Simulation summary

LAK on r²SCAN geometries gives an O atom (bonded to 2 In and 1 Ga at 1.82 to 2.14 Å) in InGaZnO4 in a low-density amorphous state at 5.24 g/cm³ (defect-free, quenched sample 7) (remark: such values missed their lab check; a learned potential made the glass) an electric quadrupole coupling constant C_Q of the O-17 nucleus of 5.43 MHz.